BaPt (Pm$\bar{3}$m); DFT (PBE); mass density 9.68 g cm⁻³; signed distance to the hull of all other phases (positive above) 117 meV atom⁻¹; E$_{coh}$ per atom 4.39 eV per atom; N(E$_F$) 0.02 per eV per atom
Ti$_8$O (P$\bar{3}$m1); DFT (PBE); mass density 4.65 g cm⁻³; signed distance to the hull of all other phases (positive above) 12 meV atom⁻¹; E$_{coh}$ per atom 5.67 eV per atom; N(E$_F$) 0.75 per eV per atom
LaYPS (I4$_1$md); r2SCAN meta-GGA; mass density 4.94 g cm⁻³; E$_{coh}$ per atom 5.73 eV per atom; N(E$_F$) 0.34 per eV per atom
CuVO$_3$ (R32); DFT (PBE); mass density 1.05 g cm⁻³; E$_{coh}$ per atom 5.39 eV per atom
AgAuF$_6$ (P4$_2$/mcm); DFT (PBE); mass density 6.05 g cm⁻³; signed distance to the hull of all other phases (positive above) 31 meV atom⁻¹; E$_{coh}$ per atom 2.59 eV per atom
NaTl$_2$Bi (P4$_2$/mmc); r2SCAN meta-GGA; mass density 8.87 g cm⁻³; signed distance to the hull of all other phases (positive above) 9 meV atom⁻¹; E$_{coh}$ per atom 2.08 eV per atom; N(E$_F$) 0.19 per eV per atom
BaCrSi$_2$O$_6$ (I4/mmm); r2SCAN+U; mass density 3.99 g cm⁻³; signed distance to the hull of all other phases (positive above) 7 meV atom⁻¹
cesium lead fluoride (R3c); r2SCAN meta-GGA; mass density 5.97 g cm⁻³; signed distance to the hull of all other phases (positive above) -15 meV atom⁻¹; E$_{coh}$ per atom 3.93 eV per atom; vs experimental value: CsPbF3 (Pm-3m): density = 6 g/cm³